| Formula | Symmetry | Case | Method | Remark | Result |
|---|---|---|---|---|---|
| NiSi2 | Fm-3m | randomly located nickel vacancy defects (V_Ni), 12.1 per 100 lattice sites, or 36% of the Ni sites | r2SCAN on PBEsol geometries | - | approx. Ni share of PDOS(EF) 53 %; approx. Si share of PDOS(EF) 47 % |
| W65O35 in amorphous form | - | melt-quenched | r2SCAN on PBEsol geometries | its elements have begun to separate, so it may depend on the cell's size; not fully relaxed; a learned potential made the glass | W share of the Fermi-level PDOS (approx.) 93 %; O share of the Fermi-level PDOS (approx.) 7 % |
| Mo2N | I41/amd | Al randomly substituted for Mo, 12.0 per 100 lattice sites, or 18% of the Mo sites | r2SCAN on PBEsol geometries | the perfect host distorts too; even the perfect host changes shape in PBEsol, so it may not keep this structure | approx. Mo share of PDOS(EF) 93 %; approx. N share of PDOS(EF) 7 %; approx. Al share of PDOS(EF) 1 % |
| LiAl in amorphous form | - | melt-quenched | r2SCAN on PBEsol geometries | a learned potential made the glass | Li share of the Fermi-level PDOS (approx.) 36 %; Al share of the Fermi-level PDOS (approx.) 64 % |
| Ta45Al30C25 in amorphous form | - | melt-quenched | r2SCAN on PBEsol geometries | some light atoms bonded to each other; a learned potential made the glass | Ta share of the Fermi-level PDOS (approx.) 89 %; Al share of the Fermi-level PDOS (approx.) 5 %; C share of the Fermi-level PDOS (approx.) 6 % |
| AlNi | Pm-3m | Ni randomly substituted for Al, 6.1 per 100 lattice sites, or 12% of the Al sites | r2SCAN on PBEsol geometries | - | approx. Ni share of PDOS(EF) 94 %; approx. Al share of PDOS(EF) 6 % |
| Al2Ti in amorphous form | - | melt-quenched | r2SCAN on PBEsol geometries | a learned potential made the glass | Al share of the Fermi-level PDOS (approx.) 10 %; Ti share of the Fermi-level PDOS (approx.) 90 % |
| Pd2Al3 | P-3m1 | randomly placed Al vacancies, 6.0 per 100 lattice sites, or 10% of the Al sites | r2SCAN on PBEsol geometries | - | approx. Al share of PDOS(EF) 22 %; approx. Pd share of PDOS(EF) 78 % |
| LuAl3 | Pm-3m | chemical (antisite) disorder, long-range order parameter 0.00, where 1 is ordered and 0 random | r2SCAN on PBEsol geometries | the lattice partly rebuilt itself on relaxing; a cell changed shape, which a film might not allow | approx. Lu share of PDOS(EF) 69 %; approx. Al share of PDOS(EF) 31 % |
| RhSi | P213 | Rh randomly substituted for Si, 6.2 per 100 lattice sites, or 12% of the Si sites | r2SCAN on PBEsol geometries | - | approx. Si share of PDOS(EF) 8 %; approx. Rh share of PDOS(EF) 92 % |
| ZrN | Fm-3m | randomly located zirconium vacancy defects (V_Zr), 2.9 per 100 lattice sites, or 6% of the Zr sites | r2SCAN on PBEsol geometries | - | approx. Zr share of PDOS(EF) 82 %; approx. N share of PDOS(EF) 18 % |
| Ru2Al3 | I4/mmm | randomly placed Ru vacancies, 12.0 per 100 lattice sites, or 30% of the Ru sites | r2SCAN on PBEsol geometries | - | approx. Al share of PDOS(EF) 15 %; approx. Ru share of PDOS(EF) 85 % |
| TiSi2 | Fddd | randomly placed interstitial N atoms, 6.2 per 100 lattice sites | r2SCAN on PBEsol geometries | - | approx. Ti share of PDOS(EF) 79 %; approx. Si share of PDOS(EF) 18 %; approx. N share of PDOS(EF) 3 % |
| Ta2N | P-3m1 | Ti randomly substituted for Ta, 3.0 per 100 lattice sites, or 5% of the Ta sites | r2SCAN on PBEsol geometries | - | approx. Ta share of PDOS(EF) 90 %; approx. N share of PDOS(EF) 5 %; approx. Ti share of PDOS(EF) 5 % |
| W | Im-3m | carbon atoms inserted at random interstitial positions, 3.0 per 100 lattice sites | r2SCAN on PBEsol geometries | - | approx. W share of PDOS(EF) 99 %; approx. C share of PDOS(EF) 1 % |
| Ni2Si | Pnma | randomly placed Ni atoms on Si sites, 12.0 per 100 lattice sites, or 36% of the Si sites | r2SCAN on PBEsol geometries | a cell changed shape, which a film might not allow | approx. Si share of PDOS(EF) 2 %; approx. Ni share of PDOS(EF) 98 % |